Computed values

Formula; Symmetry; Theory; Result
Ba2LaCu3O7; Pmmm; DFT (r2SCAN); volume 13.8 Å^3/atom
Mg8Mn3O11; #166; Boltzmann equation in r2SCAN+U; r2SCAN+U average phonon linewidth-to-frequency ratio at 300 K 1.5 %
Cu3Ta7O19; #176; r2SCAN+rVV10; "maximum acousto-optical figure of merit n⁶p²/(ρv³) for longitudinal sound waves 4.48 10⁻¹⁵ s³/kg; maximum Brillouin figure of merit n⁷p²/(ρv) 350 10⁻⁹ m² s/kg; dn_avg/dP -1.24 10⁻³ per GPa; maximum stress-optic coefficient 73.27 per TPa"
Sc3InS6; #5; DFT (r2SCAN); volume 21.8 Å^3/atom